First-principles data

β-Si3N4(0001) with 6.0 × 10¹⁴ NH2/cm² and 6.0 × 10¹⁴ NH/cm², etch step (*N)2HfF2 + HF(g) + H2O(g) → (*N)HfF3 + *NH + H2O(g) (HF breaking the Hf-N back bond, with H2O as the proton's relay; once the site has reacted with 1 HF; Hf in place of the reacting Si atom; the site also has a dative bond to *NH; the site also has a dative bond to *NH2), 1.50 nm² slab model by HSE06-D3(BJ)//r2SCAN+rVV10 (remark: not checked against measurements; other bonds change too) → E(separated products) − E(separated reactants) at the best site found -1.34 eV
In-substituted Si3Ge (P-4m2, 0.521% of Si atoms replaced, dopant density 1.9×10²⁰ cm⁻³), ordered alloy, periodic neutral dopants, 2Si+2Ge neighbor site, undoped r2SCAN lattice parameters, site sym. mm2, w/o SOC by LAK on r2SCAN geometries (remark: the same calculation in HSE06 missed its lab check; another form is close in energy, and other methods may prefer it) → calculated shift in band-gap energy when the undoped host is given as many holes, balanced by a uniform negative background charge 0.004 eV, hole effective mass from the plasma frequency (undoped host in jellium, same p) 0.329 m0, unscreened Drude plasma frequency of the pure host with equivalent jellium-compensated hole doping 0.889 eV
gas-phase reaction [Ga(CF3)3]2 → 2 Ga(CF3)3 by a collision-limit estimate on ωB97M-V//PBE0-D3(BJ) (remark: not checked against measurements) → log10(k∞,max/s⁻¹) at 200 °C 9.5, log10(k∞,max/s⁻¹) at 300 °C 11.2, log10(k∞,max/s⁻¹) at 400 °C 12.4
otherwise clean Si(001)-2×1, reaction SiH2Cl* → SiHCl* + H* (decomposition of an adsorbed fragment; the group's H moves to a surface Si atom that is three or more bonds from its site, and its Si atom bonds to a surface Si atom that is two bonds from its site) at the two atoms of one dimer (Si-SiH2Cl and Ge-Cl), 2.36 nm² cell by transition-state theory on r2SCAN+rVV10 (remark: this method missed its lab check on barriers; a bare dimer is flat rather than buckled in some state; a spin crossing wasn't calculated; its electronic state is in doubt; may be too high, as neighbouring dimers tilt alike at a saddle; the reference surface relaxed to a lower form) → log10(k/s⁻¹) at 400 °C 6.3
HCOOH* → CHOH* + O* on Ir(111) precovered with 2.9 PF3/nm², lateral cell area: 1.03 nm² by optB88-vdW//rev-vdW-DF2 (remark: the same calculation in rev-vdW-DF2 missed its lab check on clean surfaces' barriers; any barrier to entering the layer is left out) → E_a,app (from the gas-phase reactant) 0.18 eV
ZrO2 (polar orthorhombic Pca2₁) doped with Pr on 12.5% of the cation sublattice and charge-balanced by vacancies on 3.12% of O sites, mechanically free, single Zr28Pr4O62 SQS, monodomain, long axis as 1, polarization as 3, sign of P taken from the fluorite reference by PBEsol (remark: not checked against measurements; the polar phase is strongly distorted) → elastic constant C44 63 GPa, elastic constant C55 56 GPa, elastic constant C66 73 GPa
Hf monomer at a close-packed step on Rh(100) by PBEsol → first-neighbor distance to Rh at the foot of the step 2.53 angstrom, Bader atomic charge at the step foot 1.39 e, Hirshfeld spin moment, absolute value, at the step's foot 0.00 μB
Co(CH3CH(CH3)NCHCNCH(CH3)CH3) adsorbate on CoSi2(110) with mixed Co/Si termination by rev-vdW-DF2 → shortest interfacial Co–Si bond, adsorbate Co to surface Si 2.29 angstrom, nearest-neighbour distance from adsorbate Co to surface Co 2.56 angstrom, shortest interfacial N–Si bond, adsorbate N to surface Si 1.79 angstrom, shortest interfacial C–Si bond, adsorbate C to surface Si 1.98 angstrom, shortest interfacial N–Co bond, adsorbate N to surface Co 1.95 angstrom, maximum C–C bond distance in the adsorbate 1.53 angstrom
reaction Ru(dmbd)(CO)3* → Ru(CH3C(CH2)C(CH2)CH2)(CO)3* + H* on Ru(10-15) precovered with 1.2 dmbd per nm², 1.69 nm² cell, dmbd: 2,3-dimethylbutadiene by harmonic transition-state theory on RPBE//rev-vdW-DF2 (remark: an adsorbed state may be short-lived; may be too fast, as any rise to the separated fragments isn't counted) → log₁₀ of the forward rate constant k_f (s⁻¹) at 200 °C 0.0, log₁₀ of the forward rate constant k_f (s⁻¹) at 300 °C 1.9, log₁₀ of the forward rate constant k_f (s⁻¹) at 400 °C 3.3
hydroxylated wurtzite ZnO(0001) with a bridging OH density of 5.6 × 10¹⁴ cm⁻², O atom (bonded to C, and to Zn of the surface; accepting an H bond from O) of intact adsorbed CO, θ = 0.92 nm⁻² by r2SCAN+rVV10 (remark: the slab has an unscreened polarization field; a bond of the surface opens) → O-C bond distance 1.26 angstrom, distance from adsorbate O to the bonded surface Zn atom 2.07 angstrom, H···A contact length of the accepted hydrogen bond (D = O) 2.06 angstrom, vertical distance above the highest heavy atom of the adsorbate-free surface 0.6 angstrom
amorphous In-Ga-Zn-O (In:Ga:Zn = 1:3:6), Zn atom (bonded to 4 O at 1.90 to 2.15 Å), pristine, quenched model 5 by LAK on r2SCAN geometries (remark: such values missed their lab check; a learned potential made the glass) → ⁶⁷Zn quadrupolar coupling constant C_Q 27.1 MHz
Ni (#225), free-standing wire, 0.47 nm across and running along [111],, 10-atom repeat unit by r2SCAN on rescaled PBEsol geometries (remark: this method missed its lab check on elements' work functions) → electron work function 4.17 eV
bare Ge(100) in the p(2×2) buckled-dimer reconstruction, F atom (in F2S; bonded to S; one of 2 alike) of reacted SF4 (split into F2S (on Ge) and 2 × F (on Ge)), θ = 0.78 nm⁻² by r2SCAN+rVV10 (remark: other products may be lower) → F-S bond distance 1.61 angstrom, vertical distance above the highest heavy atom of the adsorbate-free surface 2.3 angstrom
intermediate in the aqueous cleavage of the Al-O bond of Al(OH)2(H2O)-OAl(OH)2(H2O) (a cluster model of Al2O3) by acetic acid, 3 further explicit waters, etchant at 1 mol/L, a path on which the metal first binds the new group; at this point: with the bond whole and a new group other than water on the metal by ωB97M-V/SMD//B3LYP-D4 → Al-O WBO (bond to leaving group) 0.39
bare (110)-oriented tantalum surface, ordered monolayer of the thiol C7H8S (R-SH → RS* + ½ H2, R = benzyl), areal density 5.21 nm⁻², 2-molecule supercell by optB88-vdW on rev-vdW-DF2 geometries (remark: not checked against measurements) → energy of reaction per attached molecule starting from the unfunctionalised substrate and the gas (negative if downhill) -2.92 eV
Si, Zn_Si–Co_i complex, charge 0, spin 1/2, about Cs symmetry, nucleus: Si with 4 Si at 2.36 to 2.39 Å and 1 Co at 2.84 Å, 2.84 Å from the atom with the most spin by HSE06 (remark: the ground state is unsure; may be spin-contaminated; the isotropic part lacks core polarization) → ²⁹Si isotropic hyperfine coupling constant -19.2 MHz, axial component b of the ²⁹Si hyperfine tensor (A∥ = a + 2b) -1.12 MHz
rutile TiO2 (P42/mnm), Tc on Ti's site, net spin 2 μB at charge -1 and 3 μB at charge -2 by DD-r2SCAN (remark: depends on the cell's size; from an extrapolated curve; such barriers missed their lab check, and real ones can be far lower) → classical e⁻ capture barrier (CCD curve crossing, q_initial = -1) 0.04 eV, electron capture barrier from Marcus theory (initial charge state -1) 0.05 eV
monoclinic HfO2 (P21/c), C on O's site next to Y on Hf's site, charge +2, spin 1/2, on the O site with 3 Hf at a mean 2.08 Å, about C1 symmetry, nucleus: Hf with 7 O at 2.09 to 2.20 Å, 2.92 Å from the atom with the most spin by PBEsol on HSE06 geometries (remark: the isotropic part lacks core polarization) → isotropic hyperfine coupling constant of ¹⁷⁷Hf 22.3 MHz, ¹⁷⁷Hf anisotropic hyperfine parameter b (A∥ = a + 2b) 2.49 MHz
amorphous InGaZnO4 cooled from the melt at 3 K/ps, In atom (bonded to 6 O and 1 H; to 6 O without the defect; 2.11 Å from the defect) at an O vacancy with one H 2.2 Å away (charge -1; as H on metal; the missing O was bonded to 2 Ga and 1 Zn; the metals nearest to the vacant site are Ga at 1.6 Å, Ga at 1.6 Å, Zn at 2.1 Å, Ga at 3.2 Å and Zn at 3.4 Å) by LAK on r2SCAN geometries (remark: such values missed their lab check, which had only other elements; a learned potential made the glass; metals trap two of the electrons, and in HSE06 such forms are almost never as stable as charge +1) → nuclear quadrupole interaction constant C_Q(¹¹⁵In) 117 MHz
GaN, Al_Ga–V_N complex, μ_tot(q = +3) = 0 μB, μ_tot(q = +2) = 1 μB by DD-r2SCAN (remark: one charge is never the lowest (negative U); the pair isn't bound at some charges) → ΔQ (+3/+2) 3.88 amu^½ Å, largest shift in atomic position between the relaxed +3 and +2 charge states 0.31 angstrom
gaseous AlH2Me, name: dihydrido(methyl)aluminium by G0W0@ωB97X-D3(BJ)//ωB97X-D3(BJ) (remark: not checked against measurements) → binding energy of occupied level 2, counted from the highest, with levels of like energy grouped 11.2 eV, binding energy of occupied level 3, counted from the highest, with levels of like energy grouped 14.2 eV, binding energy of occupied level 4, counted from the highest, with levels of like energy grouped 14.4 eV, binding energy of occupied level 5, counted from the highest, with levels of like energy grouped 22.2 eV
gas-phase reaction HfCp2Cl2 + cyclo[OSiH2OSiH2] → Hf(OSiH2OSiH2(cyclo[CHCHCHCHCH]))CpCl2, second reactant: a molecular model of a siloxane ring of two Si; surface modeled: silica by ωB97M-V//ωB97X-D3(BJ) → transmission coefficient κ (Eckart tunneling, highest TS, 100 °C) 1, transmission coefficient κ (Eckart tunneling, highest TS, 200 °C) 1, transmission coefficient κ (Eckart tunneling, highest TS, 300 °C) 1, transmission coefficient κ (Eckart tunneling, highest TS, 400 °C) 1
the reaction Hf(NH3)Cp2Cl* → Hf(NH3)Cp2* + Cl* on Hf/N-terminated HfN(100) by harmonic transition-state theory on RPBE//rev-vdW-DF2 → log₁₀ of the forward rate constant k_f (s⁻¹) at 200 °C 5.5, log₁₀ of the forward rate constant k_f (s⁻¹) at 300 °C 6.8, log₁₀ of the forward rate constant k_f (s⁻¹) at 400 °C 7.7, log10 of the reverse rate coefficient in s⁻¹ per surface site at 300 °C, for unit coverages of the reacting species 6.8
nitrided SiO2 layer on (001)-oriented Si, Si atom (bonded to 2 N at 1.71 to 1.72 Å and 2 Si at 2.32 to 2.37 Å; bonded to the added N; 1.3 Å into the Si from the interface) at a regular Si-Si bond with added N (charge -1; 1.0 Å into the Si from the interface) in a stack by HSE06 ΔSCF (remark: atoms' shifts narrowly missed their lab check; one small model of the interface; the frozen core made Si's shifts 12% too large in test molecules) → Si 2p CLS vs. the same atom with the defect absent -0.60 eV